When an As vacancy in CuGa₂AsS₂ (space group I4̄m2) (defect formation energy minimized over growth conditions) is calculated with r2SCAN with HSE06 band edges, the formation energy with the Fermi level at midgap is 1.66 eV.